Simulation summary

When the reaction C4H10O3P* + H2O → BuPO3H2 + OH* at a full inhibitor layer of butylphosphonic acid (bound by BuPO3H2 + OH* → PC4H10O3* + H2O; 0.7 per nm²) on methylated amorphous SiO₂ as a model for SiOCH, with 2.8 Si–CH₃ nm⁻² and 1.4 OH nm⁻² (1.45 nm² surface unit cell, gas-phase pressure of 10 Pa) is calculated with transition-state theory on HSE06-D3(BJ)//r2SCAN+rVV10 (remark: r2SCAN+rVV10 missed its lab check on layers' densities and losses; one patch of a glass that a learned potential made; the adsorbed product is no minimum; the products lie above the transition state; the saddle covers only an earlier part of the step; the slab may have a lower form), the common logarithm of the net per-site reaction rate in s⁻¹ at 150 °C, competition from other reactions ignored is -2.2, the common logarithm of the net per-site reaction rate in s⁻¹ at 250 °C, competition from other reactions ignored is -1.7, the common logarithm of the net per-site reaction rate in s⁻¹ at 350 °C, competition from other reactions ignored is -1.3 and the common logarithm of the net per-site reaction rate in s⁻¹ at 450 °C, competition from other reactions ignored is -1.0.
We ran transition-state theory on optB88-vdW//r2SCAN+rVV10 on the reaction N-H* + Hf(NEtMe)4 → N-Hf(NEtMe)3* + HNEtMe (Hf(NEtMe)4 = tetrakis(ethylmethylamido)hafnium) at a full inhibitor layer of acetic acid (bound by AcOH + NH2* → C2H3O2* + NH3; 4.3 per nm²), less one molecule per cell, on NH₂/NH-terminated amorphous Si₃N₄ (4.3 NH₂/nm², 4.3 NH/nm²) (1.16 nm² surface unit cell, gas-phase pressure of 10 Pa) (remark: not checked against measurements; crowded by its periodic images; its edge-sharing tetrahedra may be unusually reactive; one patch of a glass that a learned potential made; the slab has a lower form; with estimated vibrations) and found that its common logarithm of the net per-site reaction rate in s⁻¹ at 150 °C, competition from other reactions ignored is -3.5, its common logarithm of the net per-site reaction rate in s⁻¹ at 250 °C, competition from other reactions ignored is -3.8 and its common logarithm of the net per-site reaction rate in s⁻¹ at 350 °C, competition from other reactions ignored is -4.1.
We ran transition-state theory on optB88-vdW//r2SCAN+rVV10 on the reaction Hf(OiPr)4 → Hf(OiPr)3* + OiPr* (Hf(OiPr)4 = tetraisopropoxohafnium) on bare W(110) surface (1.48 nm² surface unit cell, gas-phase pressure of 10 Pa) (remark: r2SCAN+rVV10 missed its lab check on sticking probabilities; a lower path may exist; the product can fall back, so it assumes a further step that takes 1 s) and found that its common logarithm of the net per-site reaction rate in s⁻¹ at 150 °C, competition from other reactions ignored is -2.5, its common logarithm of the net per-site reaction rate in s⁻¹ at 250 °C, competition from other reactions ignored is -1.9, its common logarithm of the net per-site reaction rate in s⁻¹ at 350 °C, competition from other reactions ignored is -1.6 and its common logarithm of the net per-site reaction rate in s⁻¹ at 450 °C, competition from other reactions ignored is -1.3.
When the reaction O-[C6H15Si]* + MoO2Cl2 → O-MoOCl2(O[C6H15Si])* at a full inhibitor layer of butyl(dimethylamino)dimethylsilane (bound by SiMe2(nBu)(NMe2) + H* → SiC6H15* + C2H7N; 2.7 per nm²) on OH-terminated amorphous Al₂O₃ (7.2 OH nm⁻²) (1.11 nm² surface unit cell, gas-phase pressure of 10 Pa) is calculated with transition-state theory on rev-vdW-DF2//r2SCAN+rVV10 (remark: not checked against measurements; a higher saddle may lie on the way; an unconfirmed saddle; one patch of a glass that a learned potential made; the product can fall back, so it assumes a further step that takes 1 s; the slab has a lower form; with estimated vibrations), the common logarithm of the net per-site reaction rate in s⁻¹ at 250 °C, competition from other reactions ignored is -10.8, the common logarithm of the net per-site reaction rate in s⁻¹ at 400 °C, competition from other reactions ignored is -10.6 and the common logarithm of the net per-site reaction rate in s⁻¹ at 550 °C, competition from other reactions ignored is -11.2.
We ran transition-state theory on r2SCAN+rVV10 on the reaction Ru(dmpd)2 → C14H21Ru* + H* (by C-H scission; Ru(dmpd)2 = bis(2,4-dimethylpentadienyl)ruthenium) at a full inhibitor layer of aniline (bound by aniline → C6H6N* + ½ H2; 1.9 per nm²) on bare Ru(0001) (1.57 nm² cell, gas at 10 Pa) (remark: not checked against measurements; assumes that the H is carried off; with estimated vibrations) and found that its common logarithm of the net per-site reaction rate in s⁻¹ at 150 °C, competition from other reactions ignored is 0.8, its common logarithm of the net per-site reaction rate in s⁻¹ at 250 °C, competition from other reactions ignored is 0.1 and its common logarithm of the net per-site reaction rate in s⁻¹ at 350 °C, competition from other reactions ignored is -0.3.
We ran transition-state theory on rev-vdW-DF2//r2SCAN+rVV10 on the reaction MoO2Cl2 → MoOCl2* + O* on TiC (100), bare (1.21 nm² surface unit cell, gas-phase pressure of 10 Pa) (remark: this method missed its lab check on sticking probabilities; a higher saddle may lie on the way; a structure isn't fully relaxed; the product can fall back, so it assumes a further step that takes 1 s; with estimated vibrations) and found that its common logarithm of the net per-site reaction rate in s⁻¹ at 150 °C, competition from other reactions ignored is -12.7, its common logarithm of the net per-site reaction rate in s⁻¹ at 250 °C, competition from other reactions ignored is -10.0, its common logarithm of the net per-site reaction rate in s⁻¹ at 350 °C, competition from other reactions ignored is -8.1 and its common logarithm of the net per-site reaction rate in s⁻¹ at 450 °C, competition from other reactions ignored is -6.8.
We ran transition-state theory on r2SCAN+rVV10 on the reaction O-H* + HfCl4 → O-HfCl3* + HCl at a full inhibitor layer of (dimethylamino)trimethylsilane (bound by SiMe3(NMe2) + H* → SiC3H9* + C2H7N; 2.7 per nm²), less one molecule per cell, on amorphous WO₃, OH coverage 4.1 nm⁻² (native WOx model) (1.46 nm² surface unit cell, gas-phase pressure of 10 Pa) (remark: not checked against measurements; from a constrained structure, not a true saddle; one patch of a glass that a learned potential made; with estimated vibrations) and found that its common logarithm of the net per-site reaction rate in s⁻¹ at 150 °C, competition from other reactions ignored is -7.2, its common logarithm of the net per-site reaction rate in s⁻¹ at 250 °C, competition from other reactions ignored is -5.9 and its common logarithm of the net per-site reaction rate in s⁻¹ at 350 °C, competition from other reactions ignored is -5.1.
When the reaction [C6H5N]H* + Hf(NEtMe)4 → [C6H5N]Hf(NEtMe)3* + HNEtMe (Hf(NEtMe)4 = tetrakis(ethylmethylamido)hafnium) at a full inhibitor layer of aniline (bound by aniline + OH* → C6H6N* + H2O; 4.2 per nm²) on OH-terminated amorphous HfO₂ (6.7 OH nm⁻²) (1.19 nm² surface unit cell, gas-phase pressure of 10 Pa) is calculated with transition-state theory on ωB97M-V//r2SCAN+rVV10 (remark: not checked against measurements; a higher saddle may lie on the way; an unconfirmed saddle; crowded by its periodic images; one patch of a glass that a learned potential made; with estimated vibrations), the common logarithm of the net per-site reaction rate in s⁻¹ at 150 °C, competition from other reactions ignored is -23.4, the common logarithm of the net per-site reaction rate in s⁻¹ at 250 °C, competition from other reactions ignored is -20.3 and the common logarithm of the net per-site reaction rate in s⁻¹ at 350 °C, competition from other reactions ignored is -18.2.
We ran transition-state theory on optB88-vdW//r2SCAN+rVV10 on the reaction TaCl5 → TaCl4* + Cl* at a full inhibitor layer of (dimethylamino)trimethylsilane (bound by SiMe3(NMe2) → SiC5H14N* + ½ H2; 2.0 per nm²) on bare Mo(110) surface (1.54 nm² surface unit cell, gas-phase pressure of 10 Pa) (remark: not checked against measurements; from a constrained structure, not a true saddle; the inhibitors move aside, over an unknown barrier; the top may be a constrained point on the way into the layer; with estimated vibrations) and found that its common logarithm of the net per-site reaction rate in s⁻¹ at 250 °C, competition from other reactions ignored is 3.5, its common logarithm of the net per-site reaction rate in s⁻¹ at 400 °C, competition from other reactions ignored is 2.7 and its common logarithm of the net per-site reaction rate in s⁻¹ at 550 °C, competition from other reactions ignored is 2.2.
We ran transition-state theory on r2SCAN+rVV10 on the reaction SiMe2(tBu)(NMe2) → C8H20NSi* + H* (by C-H scission, on the surface's metal atoms; SiMe2(tBu)(NMe2) = (tert-butyl)(dimethylamino)dimethylsilane) on TiN (100), bare (1.16 nm² surface unit cell, gas-phase pressure of 10 Pa) (remark: this method missed its lab check on sticking probabilities; assumes that the H is carried off; with estimated vibrations) and found that its common logarithm of the net per-site reaction rate in s⁻¹ at 150 °C, competition from other reactions ignored is -10.6, its common logarithm of the net per-site reaction rate in s⁻¹ at 250 °C, competition from other reactions ignored is -9.2, its common logarithm of the net per-site reaction rate in s⁻¹ at 350 °C, competition from other reactions ignored is -8.1 and its common logarithm of the net per-site reaction rate in s⁻¹ at 450 °C, competition from other reactions ignored is -7.4.
When the reaction [C5H9O2]* + Hf(NMe2)4 → NMe2* + [C5H9O2]Hf(NMe2)3* (Hf(NMe2)4 = tetrakis(dimethylamido)hafnium) at a full inhibitor layer of pivalic acid (bound by tBuCOOH → C5H9O2* + ½ H2; 3.4 per nm²) on bare Cu(111) surface (1.48 nm² surface unit cell, gas-phase pressure of 10 Pa) is calculated with transition-state theory on rev-vdW-DF2//r2SCAN+rVV10 (remark: not checked against measurements; from a constrained structure, not a true saddle; with estimated vibrations), the common logarithm of the net per-site reaction rate in s⁻¹ at 150 °C, competition from other reactions ignored is -29.3, the common logarithm of the net per-site reaction rate in s⁻¹ at 250 °C, competition from other reactions ignored is -24.8 and the common logarithm of the net per-site reaction rate in s⁻¹ at 350 °C, competition from other reactions ignored is -21.6.
When the reaction O-H* + Ru(EtCp)2 → O-Ru(EtCp)* + EtCpH (Ru(EtCp)2 = bis(ethylcyclopentadienyl)ruthenium) at a full inhibitor layer of trimethoxy(propyl)silane (bound by Si(nPr)(OMe)3 + H* → SiC5H13O2* + CH4O; 2.3 per nm²), less one molecule per cell, on hydroxylated (1̄11) surface of monoclinic ZrO₂, with 4.5 bridging OH groups per nm² (1.33 nm² surface unit cell, gas-phase pressure of 10 Pa) is calculated with transition-state theory on ωB97M-V//r2SCAN+rVV10 (remark: not checked against measurements; with estimated vibrations), the common logarithm of the net per-site reaction rate in s⁻¹ at 150 °C, competition from other reactions ignored is -26.7, the common logarithm of the net per-site reaction rate in s⁻¹ at 250 °C, competition from other reactions ignored is -21.0 and the common logarithm of the net per-site reaction rate in s⁻¹ at 350 °C, competition from other reactions ignored is -17.9.
When the reaction C4H10O3P* + H2 → BuPO3H2 + H* at a full inhibitor layer of butylphosphonic acid (bound by BuPO3H2 + OH* → PC4H10O3* + H2O; 5.6 per nm²) on OH-covered Cu₂O(100) (5.6 bridging OH per nm²), a model for native Cu oxide (1.43 nm² surface unit cell, gas-phase pressure of 10 Pa) is calculated with transition-state theory on optB88-vdW//r2SCAN+rVV10 (remark: r2SCAN+rVV10 missed its lab check on layers' densities and losses; a higher saddle may lie on the way; a lower path may exist), the common logarithm of the net per-site reaction rate in s⁻¹ at 150 °C, competition from other reactions ignored is -15.6, the common logarithm of the net per-site reaction rate in s⁻¹ at 250 °C, competition from other reactions ignored is -12.1, the common logarithm of the net per-site reaction rate in s⁻¹ at 350 °C, competition from other reactions ignored is -9.7 and the common logarithm of the net per-site reaction rate in s⁻¹ at 450 °C, competition from other reactions ignored is -7.9.
We ran transition-state theory on HSE06-D3(BJ)//r2SCAN+rVV10 on the reaction Ru(C6H6)(chd) → Ru(C6H6)* + chd (Ru(C6H6)(chd) = (benzene)(1,3-cyclohexadiene)ruthenium) on OH-terminated amorphous Ta₂O₅ (4.7 OH nm⁻²) (1.27 nm² surface unit cell, gas-phase pressure of 10 Pa) (remark: r2SCAN+rVV10 missed its lab check on sticking probabilities; a lower path may exist; one patch of a glass that a learned potential made; the saddle may be that of another motion; the slab has a lower form; with estimated vibrations) and found that its common logarithm of the net per-site reaction rate in s⁻¹ at 150 °C, competition from other reactions ignored is -15.9, its common logarithm of the net per-site reaction rate in s⁻¹ at 250 °C, competition from other reactions ignored is -11.4, its common logarithm of the net per-site reaction rate in s⁻¹ at 350 °C, competition from other reactions ignored is -9.7 and its common logarithm of the net per-site reaction rate in s⁻¹ at 450 °C, competition from other reactions ignored is -8.6.